DFT results

Formula	Space group	System	Theory	Remark	Result
wurtzite gallium nitride	-	Ca-for-Ga substitution complexed with the F interstitial ($\mathrm{Ca_{Ga}}$–$\mathrm{F_{i}}$), charge -1, C1 symmetry, local vibrational mode: the 3rd highest of 9, mostly of atoms other than the defect's F	PBEsol at r²SCAN's lattice	may lie within the host's longitudinal optical band	harmonic frequency ω 802 cm-1
amorphous HfO2 with 6.7 OH per nm²	-	gain peak (mostly the antisymmetric C-H stretch of CH3 bonded to Si) in the infrared difference spectrum (after less before, reacting groups only, field normal to the surface, 20 cm-1 line width) of the step O-H* + SiMe3(NMe2) → O-SiMe3* + HNMe2, 1.2 nm² cell	r²SCAN+rVV10	such values missed their lab check in r2SCAN+rVV10; one small patch, and a learned potential made the glass; the product may have lower forms	harmonic frequency ω 3071 cm-1
α-cristobalite SiO2(101) with 4.9 single silanols per nm²	-	band of the O-H stretch of hydrogen-bonded OH bonded to Si (one mode per cell) at the reacting site before the step O-Ru(EtCp)* + N2H4 → O-Ru(NHNH2)* + EtCpH (earlier: Ru(EtCp)(dmpd) binds at O-H and loses dmpd as Hdmpd; dmpd = 2,4-dimethylpentadienyl), 1.6 nm² cell	r²SCAN+rVV10	such values missed their lab check in r2SCAN+rVV10	harmonic frequency ω 3520 cm-1; harmonic wavenumber with deuterium substituted for hydrogen 2566 cm-1
diamond-cubic Ge	Fd-3m	Bi on Ge's site next to C on Ge's site, at the measured lattice, charge -1, C3v symmetry, local vibrational mode: the highest of 2, 2-fold degenerate	RPBE	the structure may be metastable in r2SCAN; may depend on the cell's size and k-points	harmonic frequency ω 564 cm-1
zinc-blende GaP	F-43m	N on P's site next to O on P's site, charge 0, Cs symmetry, local vibrational mode: the 5th highest of 5	r2SCAN	-	harmonic frequency ω 423 cm-1; harmonic frequency ω with the defect oxygen atom labeled as ¹⁸O instead of ¹⁶O 404 cm-1
amorphous InGaZnO$_4$ with 6.9 OH/nm²	-	band of the bend of OH bonded to Ga and W (the higher in wavenumber of 2 such; one mode per cell) at the reacting site before the step O-WF5* + H2O → O-WF4(OH)* + HF (earlier: WF6 binds at O-H and loses F as HF), 1.2 nm² surface cell	r²SCAN+rVV10	such values missed their lab check in r2SCAN+rVV10; one small patch, and a learned potential made the glass	harmonic frequency ω 940 cm-1; harmonic wavenumber with deuterium substituted for hydrogen 746 cm-1
Si(111) with a full monolayer of OH groups in on-top sites	-	band of the Hf-Cl stretch of Cl bonded to Hf (mixed with the motion of the slab's own bonds; 2 modes per cell) at the reacting site after the step O-H* + HfCl4 → O-HfCl3* + HCl, 1.2 nm² surface cell	rev-vdW-DF2	an idealized termination; the product may have lower forms; less sure, as it couples to atoms that were held	mean harmonic wavenumber weighted by IR intensity 346 cm-1
bare (0001)-oriented Ru	-	band of the symmetric W-F stretch of F bonded to Ru and W (one mode per cell) at the reacting site after the step WF6 → WF5* + F*, 1.0 nm² surface cell	rev-vdW-DF2	such values missed their lab check in r2SCAN+rVV10; the product may have lower forms	harmonic frequency ω 511 cm-1
B1 magnesium oxide	-	N-for-O substitution complexed with a N-for-O substitution (NO–NO), charge +2, D2h symmetry, local vibrational mode: the 2nd highest of 2	RPBE at r²SCAN's lattice	its lab check passed, but had no case like this	harmonic frequency ω 744 cm-1
zinc-blende gallium arsenide	F$\bar{4}$3m	Ga-on-As antisite defect complexed with the Li interstitial ($\mathrm{Ga_{As}}$–$\mathrm{Li_{i}}$), charge 0, Cs but nearly C3v symmetry, local vibrational mode: the 3rd highest of 4	r2SCAN	a nearby empty level may soften the modes too much	harmonic frequency ω 360 cm-1; harmonic frequency calculated in the 64-atom host supercell with one k-point 376 cm-1; harmonic wavenumber ν̃ of the ⁶Li-labeled defect (⁶Li replacing ⁷Li) 385 cm-1
4H-silicon carbide	-	C-on-Si antisite defect complexed with a Sc-for-Si substitution (CSi–ScSi), 4H polytype, charge -1, C1 symmetry, local vibrational mode: the 3rd highest of 5, in a phonon gap	HSE06 at r²SCAN's lattice	its lab check passed, but had no case like this	harmonic frequency calculated in the 96-atom host supercell with one k-point 710 cm-1
β-Si$_3$N$_4$(0001) functionalized with NH$_2$ at 6.0/nm² and NH at 6.0/nm²	-	band of the twist of NH2 bonded to Hf and Si (mixed with the rock of NH2 bonded to Hf and Si; one mode per cell) at the reacting site after the step N-Hf(NH2)(NEtMe)2* + NH3 → N-Hf(NH2)2(NEtMe)* + HNEtMe (earlier: Hf(NEtMe)4 binds at N-H and loses NEtMe as HNEtMe, then NH3 replaces the grafted group's NEtMe with NH2, releasing HNEtMe), 1.5 nm² surface cell	PBEsol	such values missed their lab check in r2SCAN+rVV10; the product may have lower forms	harmonic frequency ω 883 cm-1
zinc-blende ZnS(110) with 1 ML of H$_2$S (one per surface Zn), one-third dissociated into SH and H	-	band of the bend of SH bonded to Hf and Zn (the 3rd highest in wavenumber of 4 such; one mode per cell) at the reacting site after the step S-H* + HfCl4 → S-HfCl3* + HCl, 1.2 nm² surface cell	PBEsol	the product may have lower forms	harmonic frequency ω 441 cm-1
bare (111)-oriented Rh	-	band of the rock of CH3 bonded to C (mixed with the wag of CH2 bonded to C and Zn; the 2nd highest in wavenumber of 4 such; one mode per cell) at the reacting site after the step ZnEt2 → ZnEt* + Et*, 1.0 nm² surface cell	PBEsol	such values missed their lab check in r2SCAN+rVV10; the product may have lower forms	harmonic frequency ω 1096 cm-1
bare (110)-oriented Mo	-	band of the Al-C stretch of CH3 bonded to Al (one mode per cell) at the reacting site after the step AlHMe2 → AlMe2* + H*, 1.1 nm² surface cell	PBEsol	such values missed their lab check in r2SCAN+rVV10; the product may have lower forms	harmonic frequency ω 633 cm-1
wurtzite zinc oxide	-	N-for-O substitution complexed with a N-for-O substitution (NO–NO), charge -1, Cs symmetry, local vibrational mode: the 2nd highest of 3, shared by the defect's N and N	r2SCAN	its lab check passed, but had no case like this; may lie within the host's longitudinal optical band	harmonic frequency ω 603 cm-1
hydroxylated α-Al2O3(0001), with 15.3 bridging OH per nm²	-	band of the bend of OH bonded to two Al and Ti (mixed with the bend of OH bonded to two Al; the highest in wavenumber of 4 such; one mode per cell) at the reacting site after the step O-SiMe3* + TiCl4 → O-TiCl3* + SiMe3Cl (earlier: SiMe3(NMe2) binds at O-H and loses NMe2 as HNMe2), 1.4 nm² cell	PBEsol	such values missed their lab check in r2SCAN+rVV10; the product may have lower forms	harmonic frequency ω 1148 cm-1
hydroxylated ($\bar{1}$11)-oriented monoclinic ZrO$_2$ surface with 4.5 × 10¹⁴ bridging OH/cm²	-	band of the Zr-O stretch of O bonded to Hf and Zr (mixed with the antisymmetric Zr-O stretch of O bonded to Hf and three Zr; the lower in wavenumber of 2 such; one mode per cell) at the reacting site after the step O-H* + O-HfCl3* → (O)2HfCl2* + HCl (earlier: HfCl4 binds at O-H and loses Cl as HCl), 1.3 nm² surface cell	rev-vdW-DF2	such values missed their lab check in r2SCAN+rVV10; the product may have lower forms; less sure, as it couples to atoms that were held	harmonic frequency ω 640 cm-1
hexagonal La$_2$O$_3$(0001) hydroxylated to 10.0 OH groups per nm²	-	band of the O-H stretch of hydrogen-bonded OH bonded to three La (one mode per cell) at the reacting site after the step O-H* + MoO2Cl2 → O-MoO2Cl* + HCl, 1.2 nm² surface cell	rev-vdW-DF2	such values missed their lab check in r2SCAN+rVV10; one of several forms of this termination; the product may have lower forms	harmonic frequency ω 3607 cm-1
2H-molybdenum disulfide	P6$_3$/mmc	O-for-S substitution complexed with a Mo vacancy defect (OS–VMo), 2H polytype, at the measured lattice, charge -2, C1 symmetry, local vibrational mode: the only one found about its light atoms	RPBE	the structure may be metastable in r2SCAN	harmonic frequency ω 588 cm-1
ordered Hf$_{0.5}$Zr$_{0.5}$O$_2$	Pc	interstitial O ($\mathrm{O_{i}}$), polar orthorhombic phase, Hf and Zr in alternate (001) planes, charge -2, C1 symmetry, local vibrational mode: the only one	r2SCAN	its lab check passed, but had no case like this; may lie within the host's longitudinal optical band	harmonic frequency ω 806 cm-1; harmonic frequency ω with the defect oxygen atom labeled as ¹⁸O instead of ¹⁶O 802 cm-1
bare (111)-oriented Cu	-	band of the C-H stretch of CH bonded to two C and Ru (5 modes per cell) at the reacting site after the step RuCp2 → Ru(C5H5)* + C5H5*, 0.9 nm² surface cell	PBEsol	such values missed their lab check in r2SCAN+rVV10; the product may have lower forms	mean harmonic wavenumber weighted by IR intensity 3155 cm-1
bixbyite indium oxide	Ia$\bar{3}$	Ga-for-In substitution complexed with a Si-for-In substitution (GaIn–SiIn), charge +1, C1 symmetry, local vibrational mode: the 2nd highest of 4 found about its light atoms, mainly a stretch of O-Si	PBEsol at r²SCAN's lattice	its lab check passed, but had no case like this	harmonic frequency ω 718 cm-1
bare (111)-oriented Al	-	band of the bend of CH bonded to two C and Ru (the 5th highest in wavenumber of 6 such; 2 modes per cell) at the reacting site after the step RuCp2 → Ru(C5H5)* + C5H5*, 1.1 nm² surface cell	r²SCAN+rVV10	such values missed their lab check in r2SCAN+rVV10; the product may have lower forms	mean harmonic wavenumber weighted by IR intensity 888 cm-1